Computed values

According to r2SCAN+rVV10, In2SnSe4 in C2/m has an E_f of -0.58 eV per atom.

At the DFT (r2SCAN) level, CsNdP4O12 (cesium neodymium tetraphosphate) in P21 shows an E_f of -2.66 eV per atom.